Calculated properties

When Zn2Au8Si (space group Cm, No. 8) is calculated with r2SCAN meta-GGA, the states at Fermi level with spin-orbit coupling is 0.22 per eV per atom. When Au4Pd5Ca2 (space group Fmmm, No. 69) is calculated with r2SCAN meta-GGA, the states at Fermi level with spin-orbit coupling is 0.43 per eV per atom.